First-principles data

TiN(100) (clean surface), reaction ZrCl4 → ZrCl3* + Cl*, 1.16 nm² cell, gas at 10 Pa
functional: transition-state theory on optB88-vdW//r2SCAN+rVV10
remark: r2SCAN+rVV10 missed its lab check on sticking probabilities
Arrhenius activation energy of the reaction from the adsorbed state (250 °C): 1.39 eV
log10 of the rate constant of the reaction from the adsorbed state in s⁻¹ (250 °C): -0.1
log10 of the reverse rate constant in s⁻¹ (250 °C): 11.5
log10 of the forward rate per site in s⁻¹, ignoring the reverse reaction (250 °C): -0.1

amorphous HfO2 with 6.7 OH per nm², reaction Hf(NMe2)4 → HfC8H24N4(H)* (in which the surface's O-H bond parts, with what it took from the surface in brackets; Hf(NMe2)4 = tetrakis(dimethylamido)hafnium) at a full inhibitor layer of acetylacetone (enol) (bound by Hacac + OH* → C5H7O2* + H2O; 3.3 per nm²), 1.19 nm² cell, gas at 10 Pa
functional: transition-state theory on HSE06-D3(BJ)//r2SCAN+rVV10
remark: not checked against measurements; one patch of a glass that a learned potential made; with estimated vibrations
Arrhenius activation energy of the reaction from the adsorbed state (250 °C): 1.07 eV
log10 of the rate constant of the reaction from the adsorbed state in s⁻¹ (250 °C): -1.6
log10 of the reverse rate constant in s⁻¹ (250 °C): 8.4
log10 of the forward rate per site in s⁻¹, ignoring the reverse reaction (250 °C): -9.9

a-SiO<sub>2</sub> slab with 4.1 surface OH per nm², reaction OH* + PhSH → SPh* + H2O (PhSH = benzenethiol), 1.45 nm² cell, gas at 10 Pa
functional: transition-state theory on rev-vdW-DF2//r2SCAN+rVV10
remark: this method missed its lab check on sticking probabilities; one patch of a glass that a learned potential made; the slab has a lower form
Arrhenius activation energy of the reaction from the adsorbed state (250 °C): 1.78 eV
log10 of the rate constant of the reaction from the adsorbed state in s⁻¹ (250 °C): -6.0
log10 of the reverse rate constant in s⁻¹ (250 °C): 2.1
log10 of the reaction probability per collision (250 °C): -16.0

bare Cu(111) slab, reaction [C4H9O3P]H* + HfCp(NMe2)3 → [C4H9O3P]Hf(C5H5)(NMe2)2* + HNMe2 (HfCp(NMe2)3 = (cyclopentadienyl)tris(dimethylamido)hafnium) at a full inhibitor layer of butylphosphonic acid (bound by BuPO3H2 → PC4H10O3* + ½ H2; 5.4 per nm²), less one molecule per cell,, 1.48 nm² cell, gas at 10 Pa
functional: transition-state theory on rev-vdW-DF2//r2SCAN+rVV10
remark: not checked against measurements; from a constrained structure, not a true saddle; the reference layer relaxed to a lower form; with estimated vibrations
Arrhenius activation energy of the reaction from the adsorbed state (250 °C): 2.02 eV
log10 of the rate constant of the reaction from the adsorbed state in s⁻¹ (250 °C): -6.7
log10 of the reverse rate constant in s⁻¹ (250 °C): 11.2
log10 of the reaction probability per collision (250 °C): -22.2

amorphous Si<sub>3</sub>N<sub>4</sub> film surface with NH<sub>2</sub> and NH site densities of 4.3 and 4.3 nm⁻², respectively, reaction [C4H10O3Si]H* + HfCp(NMe2)3 → [C4H10O3Si]Hf(C5H5)(NMe2)2* + HNMe2 (HfCp(NMe2)3 = (cyclopentadienyl)tris(dimethylamido)hafnium) at a full inhibitor layer of butyltrihydroxysilane (bound by Si(nBu)(OH)3 + NH2* → SiC4H11O3* + NH3; 3.4 per nm²), 1.16 nm² cell, gas at 10 Pa
functional: transition-state theory on ωB97M-V//r2SCAN+rVV10
remark: not checked against measurements; an unconfirmed saddle; its edge-sharing tetrahedra may be unusually reactive; one patch of a glass that a learned potential made; the slab has a lower form; with estimated vibrations
Arrhenius activation energy of the reaction from the adsorbed state (250 °C): 0.52 eV
log10 of the rate constant of the reaction from the adsorbed state in s⁻¹ (250 °C): 4.0
log10 of the reverse rate constant in s⁻¹ (250 °C): 6.8
log10 of the reaction probability per collision (250 °C): -7.6

a-Ta<sub>2</sub>O<sub>5</sub> slab with 4.7 surface OH per nm², reaction C5H13O3Si* + H2 → C5H14O3Si + H* at a full inhibitor layer of trimethoxy(propyl)silane (bound by Si(nPr)(OMe)3 + H* → SiC5H13O2* + CH4O; 1.6 per nm²), 1.27 nm² cell, gas at 10 Pa
functional: transition-state theory on ωB97M-V//r2SCAN+rVV10
remark: r2SCAN+rVV10 missed its lab check on layers' densities and losses; one patch of a glass that a learned potential made; the slab has a lower form; with estimated vibrations
Arrhenius activation energy of the reaction from the adsorbed state (250 °C): 2.00 eV
log10 of the rate constant of the reaction from the adsorbed state in s⁻¹ (250 °C): -7.4
log10 of the reverse rate constant in s⁻¹ (250 °C): 12.0
Arrhenius activation energy of desorption of the gaseous product (250 °C): 1.17 eV
log10 of the rate constant of desorption of the gaseous product in s⁻¹ (250 °C): 9.3
log10 of the reaction probability per collision (250 °C): -23.8

bare Mo(110) slab, reaction Mo(NMe2)4 → C8H23MoN4* + H* (by C-H scission; Mo(NMe2)4 = tetrakis(dimethylamido)molybdenum) at a full inhibitor layer of acetic acid (bound by AcOH → C2H3O* + O* + ½ H2; 3.9 per nm²), 1.54 nm² cell, gas at 10 Pa
functional: transition-state theory on rev-vdW-DF2//r2SCAN+rVV10
remark: not checked against measurements; an unconfirmed saddle; the adsorbed precursor is ionized, so this holds only at about one per cell; with estimated vibrations
Arrhenius activation energy of the reaction from the adsorbed state (250 °C): 1.15 eV
log10 of the rate constant of the reaction from the adsorbed state in s⁻¹ (250 °C): -1.6

bare W(110) slab, reaction MoO2Cl2 → MoO2Cl* + Cl* at a full inhibitor layer of acetic acid (bound by AcOH → C2H3O2* + ½ H2; 7.4 per nm²), 1.48 nm² cell, gas at 10 Pa
functional: transition-state theory on optB88-vdW//r2SCAN+rVV10
remark: not checked against measurements; from a constrained structure, not a true saddle; the adsorbed precursor is ionized, so this holds only at about one per cell; the inhibitors move aside, over an unknown barrier; with estimated vibrations
Arrhenius activation energy of the reaction from the adsorbed state (400 °C): 1.78 eV
log10 of the rate constant of the reaction from the adsorbed state in s⁻¹ (400 °C): -1.7
log10 of the forward rate per site in s⁻¹, ignoring the reverse reaction (400 °C): -8.5

amorphous WO3 with 4.1 OH per nm² (a model of tungsten's native oxide), reaction O-H* + Ru(tmm)(CO)3 → O-Ru(CO)3(tmm·H)* (Ru(tmm)(CO)3 = tricarbonyl(trimethylenemethane)ruthenium) at a full inhibitor layer of trimethoxy(propyl)silane (bound by Si(nPr)(OMe)3 + H* → SiC5H13O2* + CH4O; 2.0 per nm²), less one molecule per cell,, 1.46 nm² cell, gas at 10 Pa
functional: transition-state theory on rev-vdW-DF2//r2SCAN+rVV10
remark: not checked against measurements; an unconfirmed saddle; one patch of a glass that a learned potential made; with estimated vibrations
Arrhenius activation energy of the reaction from the adsorbed state (250 °C): 0.89 eV
log10 of the rate constant of the reaction from the adsorbed state in s⁻¹ (250 °C): 4.1
log10 of the reverse rate constant in s⁻¹ (250 °C): 8.5
log10 of the forward rate per site in s⁻¹, ignoring the reverse reaction (250 °C): -3.1

a-Al<sub>2</sub>O<sub>3</sub> slab with 7.2 surface OH per nm², reaction O-H* + Hf(NMe2)4 → O-Hf(NMe2)3* + HNMe2 (Hf(NMe2)4 = tetrakis(dimethylamido)hafnium) at a full inhibitor layer of (dimethylamino)trimethylsilane (bound by SiMe3(NMe2) + H* → SiC3H9* + C2H7N; 2.7 per nm²), less one molecule per cell,, 1.11 nm² cell, gas at 10 Pa
functional: transition-state theory on ωB97M-V//r2SCAN+rVV10
remark: not checked against measurements; one patch of a glass that a learned potential made; the slab has a lower form; with estimated vibrations
Arrhenius activation energy of the reaction from the adsorbed state (250 °C): 0.20 eV
log10 of the rate constant of the reaction from the adsorbed state in s⁻¹ (250 °C): 6.7
log10 of the reverse rate constant in s⁻¹ (250 °C): 5.2
log10 of the reaction probability per collision (250 °C): -2.2

bare C54-TiSi2(001), reaction [C4H10O3P]* + Ru(tmm)(CO)3 → [C4H10O3P]Ru(tmm)(CO)2* + CO (Ru(tmm)(CO)3 = tricarbonyl(trimethylenemethane)ruthenium) at a full inhibitor layer of butylphosphonic acid (bound by BuPO3H2 → PC4H10O3* + H*; 3.8 per nm²), less one molecule per cell,, 1.57 nm² cell, gas at 10 Pa
functional: transition-state theory on optB88-vdW//r2SCAN+rVV10
remark: not checked against measurements; an unconfirmed saddle; the slab has a lower form; with estimated vibrations
Arrhenius activation energy of the reaction from the adsorbed state (250 °C): 1.68 eV
log10 of the rate constant of the reaction from the adsorbed state in s⁻¹ (250 °C): -4.8
log10 of the reverse rate constant in s⁻¹ (250 °C): 8.3
log10 of the reaction probability per collision (250 °C): -14.7

a-TiO<sub>2</sub> slab with 4.1 surface OH per nm², reaction [C4H10O3P]H* + HfCl4 → [C4H10O3P]HfCl3* + HCl at a full inhibitor layer of butylphosphonic acid (bound by BuPO3H2 + OH* → PC4H10O3* + H2O; 3.4 per nm²), less one molecule per cell,, 1.46 nm² cell, gas at 10 Pa
functional: transition-state theory on r2SCAN+rVV10
remark: not checked against measurements; an unconfirmed saddle; one patch of a glass that a learned potential made; the reference layer relaxed to a lower form; with estimated vibrations
Arrhenius activation energy of the reaction from the adsorbed state (250 °C): 0.71 eV
log10 of the prefactor of the reaction from the adsorbed state in s⁻¹ (250 °C): 13.1
log10 of the rate constant of the reaction from the adsorbed state in s⁻¹ (250 °C): 6.2
log10 of the reverse rate constant in s⁻¹ (250 °C): 11.8
log10 of the reaction probability per collision (250 °C): 0.0

bare NiAl(110), reaction HfCl4 → HfCl3* + Cl* at a full inhibitor layer of aniline (bound by aniline → C6H6N* + ½ H2; 4.3 per nm²), 0.92 nm² cell, gas at 10 Pa
functional: transition-state theory on optB88-vdW//r2SCAN+rVV10
remark: not checked against measurements; the inhibitors move aside, over an unknown barrier; the top may be a constrained point on the way into the layer; with estimated vibrations
Arrhenius activation energy of the reaction from the adsorbed state (250 °C): 1.28 eV
log10 of the rate constant of the reaction from the adsorbed state in s⁻¹ (250 °C): 0.2
log10 of the reverse rate constant in s⁻¹ (250 °C): 6.8
log10 of the forward rate per site in s⁻¹, ignoring the reverse reaction (250 °C): -8.5

OH-terminated a-MoO<sub>3</sub> (4.1 OH/nm²) as a model for molybdenum native oxide, reaction O-H* + Ru(tmm)(CO)3 → O-Ru(CO)3(tmm·H)* (Ru(tmm)(CO)3 = tricarbonyl(trimethylenemethane)ruthenium) at a full inhibitor layer of acetic acid (bound by AcOH + OH* → C2H3O2* + H2O; 4.1 per nm²), less one molecule per cell,, 1.46 nm² cell, gas at 10 Pa
functional: transition-state theory on HSE06-D3(BJ)//r2SCAN+rVV10
remark: not checked against measurements; a structure isn't fully relaxed; from a constrained structure, not a true saddle; one patch of a glass that a learned potential made; the reference layer relaxed to a lower form; with estimated vibrations
Arrhenius activation energy of the reaction from the adsorbed state (250 °C): 1.02 eV
log10 of the rate constant of the reaction from the adsorbed state in s⁻¹ (250 °C): 3.3
log10 of the reverse rate constant in s⁻¹ (250 °C): 1.7
log10 of the forward rate per site in s⁻¹, ignoring the reverse reaction (250 °C): -5.5

a-Si<sub>2</sub>N<sub>2</sub>O with mixed termination (1.7 NH<sub>2</sub> + 3.4 OH + 3.4 NH per nm²), reaction O-H* + SiH3Cl → O-SiH3* + HCl, 1.18 nm² cell, gas at 10 Pa
functional: transition-state theory on ωB97M-V//r2SCAN+rVV10
remark: r2SCAN+rVV10 missed its lab check on sticking probabilities; its edge-sharing tetrahedra may be unusually reactive; one patch of a glass that a learned potential made; the slab has a lower form; with estimated vibrations
Arrhenius activation energy of the reaction from the adsorbed state (250 °C): 0.69 eV
log10 of the rate constant of the reaction from the adsorbed state in s⁻¹ (250 °C): 5.2
log10 of the reverse rate constant in s⁻¹ (250 °C): 6.8
log10 of the reaction probability per collision (250 °C): -6.9

model of the native oxide film on cobalt, wurtzite CoO(0001) with bridging OH at a surface density of 5.7 nm⁻², reaction Ru(EtCp)2 → C14H17Ru* + H* (by C-H scission; Ru(EtCp)2 = bis(ethylcyclopentadienyl)ruthenium) at a full inhibitor layer of acetic acid (bound by AcOH + OH* → C2H3O2* + H2O; 5.7 per nm²), 1.40 nm² cell, gas at 10 Pa
functional: transition-state theory on r2SCAN+rVV10
remark: not checked against measurements; a higher saddle may lie on the way; with estimated vibrations
Arrhenius activation energy of the reaction from the adsorbed state (250 °C): 2.43 eV
log10 of the prefactor of the reaction from the adsorbed state in s⁻¹ (250 °C): 13.2
log10 of the rate constant of the reaction from the adsorbed state in s⁻¹ (250 °C): -10.2
log10 of the reverse rate constant in s⁻¹ (250 °C): 12.5
log10 of the forward rate per site in s⁻¹, ignoring the reverse reaction (250 °C): -19.2